{"formula": "m-hafnium(IV) oxide", "case": "magnesium at the hafnium position (MgHf), charge +1, 1 unpaired electron", "xc": "r²SCAN", "remark": "rough, as a distortion around the defect is nearly unstable", "Mg–O stretching force constant for the nearest O atom [eV/Å²]": 3.7, "radial Mg–O force constant kr (2nd closest neighbouring O atom) [eV/Å²]": 3.0, "Mg–O stretching force constant for the 3rd nearest O atom [eV/Å²]": 6.0, "k_stretch(Mg–O) for the 4th nearest O [eV/Å²]": 2.1, "k_stretch(Mg–O) for the 5th nearest O [eV/Å²]": 0.4, "k_stretch(Mg–O) for the 6th nearest O [eV/Å²]": -0.6}